Simulation summary

PBEsol+D3(BJ)-ATM predicts that InAs (+1.5% biaxial strain in the (110) plane) has a wavenumber of the lowest-lying optical phonon at the Brillouin zone centre (negative if imaginary) of 210.0 cm^-1.

MACE-MPA-0 (machine-learned potential) gives ordered W₀.₅Mo₀.₅N (No. 164) (+2.4% biaxial strain in the (10-10) plane, other dimensions held) a strain energy of 34.71 meV/atom and a ⟨σ∥⟩ (tension positive) of 21.48 GPa.

HSE06@PBE predicts that LiNbO₃ (No. 12) has a computed energy gap of 5.55 eV. Experimentally, LiNbO3 (R3c) has a band gap of 4.0 eV (approximate value).

MACE-MPA-0 (machine-learned potential) predicts that ordered Sn₀.₄Ge₀.₆Te (No. 12) (+1.5% biaxial strain in the (001) plane) has an average volume per atom of 29.7 Å³ per atom.

r2SCAN meta-GGA gives ZrCd₃ (No. 139) (on the lattice of ZrAl3) an average nearest-neighbor distance of 2.827 Å and an average Cd-site bond length (12 nearest neighbors) of 2.901 Å.

GFN1-xTB (tight binding) gives Sn2Si3 (Imm2) an average volume per atom of 26.0 Å³ per atom.

DFT (PBEsol) gives AgCuZn₂ (No. 123) (+1.5% uniaxial strain along [110]) an average volume per atom of 13.7 Å³ per atom.

DFT (PBE) predicts that Ru2CoIrSi8 (R-3m) has a D(E) averaged from about 0.4 eV below to about 0.4 eV above EF of 0.439 states/eV per atom.

DFT (PBEsol) predicts that berlinite (AlPO₄) (No. 152) (+3% uniaxial strain along [11-20], other dimensions held) has a computed direct band gap of 5.656 eV.

DFT (PBEsol) gives Hf2CN (R-3m) a D(E) averaged from about 0.2 eV below to about 0.2 eV above EF of 0.229 states/eV per atom and a mean Fermi velocity ⟨vF⟩ of 8.879 10⁵ m/s.

DFT-LDA predicts that ordered WS₀.₅Se₁.₅ (No. 187) (P-6m2 order with 20% unlike pairs) (remark: doubtful: it includes the strain energy of another functional's geometry) has a ΔE vs. P3m1 order of 0.913 meV/atom.

DFT (PBEsol) predicts that a nanosheet of ordered WS₁.₅Se₀.₅ (on the lattice of Re2S3Se) has an average nearest-neighbor distance of 2.399 Å, a z_max − z_min of the atomic positions of 3.300 Å and an average W-site bond length (10 nearest neighbors) of 2.701 Å.

DFT (PBEsol) predicts that wurtzite BN (+1.5% biaxial strain in the (0001) plane) has a unit-cell edge length a of 2.580 Å, a lattice parameter c of 4.198 Å, a density of 3.405 g cm⁻³, an average nearest-neighbor distance of 1.573 Å, a shortest N nearest-neighbour distance of 1.573 Å and a distance from nitrogen to the furthest atom in its first coordination sphere of 1.580 Å. In the lab, unstrained BN (wurtzite, P63mc) shows a = 2.55 Å (300 K) and a density of 3.48 g/cm³ (300 K).

PET-OMat-S (machine-learned potential) predicts that gamma-GeTe (No. 62) (remark: doubtful: it includes the strain energy of another functional's geometry) has an enthalpy of formation of -0.08 eV/atom. In the lab, GeTe (R3m) shows a formation enthalpy of -7.8 kcal/mol (298 K).

DFT (PBEsol) gives KPd₂O₃ (No. 166) a computed energy gap of 0.34 eV.

DFT (PBEsol) predicts that W₃MoGe₂Si₆ (No. 12) (remark: doubtful: it includes the strain energy of another functional's geometry) has an enthalpy of formation of -0.36 eV/atom.

DFT (PBE) predicts that LaZnSbS (No. 129) has a D(E) averaged from about 0.2 eV below to about 0.2 eV above EF of 0.127 states/eV per atom.

PBE+D3(BJ) gives ordered W₀.₇₅Mo₀.₂₅Se₂ (No. 6) an average volume per atom of 20.3 Å³ per atom.

HSE06 hybrid DFT gives Cs₂HgTiF₆ (No. 225) (at 3 GPa) a computed energy gap of 2.58 eV.

DFT (PBEsol) predicts that LuTaO₄ (No. 65) (remark: doubtful) has a harmonic mean of the directional hole effective masses of 2.154 m0.

DFT (PBE) gives Pb₂TiTaO₆ (No. 123) (+0.8% uniaxial strain along [110]) (remark: doubtful) a magnetization M of 0.06 μB/atom.

DFT (PBEsol) gives TiRuO₄ (No. 31) (-1.5% uniaxial strain along [001]) a max. atomic spin moment ms of 0.036 Bohr magnetons, a strain energy of 0.841 meV/atom and a σ (uniaxial, tension positive) of -1.496 GPa.

DFT (PBEsol) predicts that LuIn₂Si (No. 123) has a mean Fermi velocity ⟨vF⟩ of 7.476 10⁵ m/s, a Hill-averaged shear modulus GH of 32.12 GPa, a polycrystalline Young's modulus (Hill) of 84.33 GPa, a second-order elastic constant C11 of 117.2 GPa, a second-order elastic constant C12 of 57.77 GPa and a second-order elastic constant C13 of 56.73 GPa.

DFT-LDA gives SrPbZr₂O₆ (No. 25) (-1.6% biaxial strain in the (010) plane) (remark: doubtful) a harmonic mean of the directional hole effective masses of 1.732 m0.